compound  space group  functional  elastic shear modulus [GPa]  Young's modulus (Y) [GPa]
Al4Li5  P-3m1, trigonal  r²SCAN  43  97
ClH2NZn  I4mm, tetragonal  r²SCAN  6.5  16.9
Au2Be2Y  P4/nmm, tetragonal  GGA-PBEsol  29  80
HfTi2B6  R-3m  r²SCAN+rVV10  260  585